Simulation summary

When the reaction Ru(PhEt)(Et-chd·H)* + H2 → RuH(PhEt)* + Et-chd·H2 on noncrystalline SiO₂ having OH at an areal density of 4.1 per nm², plus the surface species produced by O-H* + Ru(PhEt)(Et-chd) → O-Ru(PhEt)(Et-chd·H)* (1.45 nm² cell) is calculated with HSE06-D3(BJ)//r2SCAN+rVV10 (remark: not checked against measurements; a higher saddle may lie on the way; a lower path may exist; one patch of a glass that a learned potential made; the precursor's own reaction is doubtful; the slab has a lower form), the activation energy E_a referenced to the adsorbed state is 0.56 eV and the TS energy relative to separated reactants is 0.47 eV.
When the reaction Si-H* + SiMe3(NMe2) → Si-SiMe3* + HNMe2 (ligand exchange on a hydrogen-ended surface) on Si(110), with one H on each top Si atom (1.25 nm² cell) is calculated with ωB97M-V//r2SCAN+rVV10 (remark: not checked against measurements), the E_a (relative to the adsorbed state) is 1.74 eV, the transition state energy with respect to the isolated reactants is 1.24 eV, the barrier for the back reaction of the adsorbed products is 1.23 eV and the overall energy barrier including desorption (largest rise from any state to a later one) is 1.74 eV.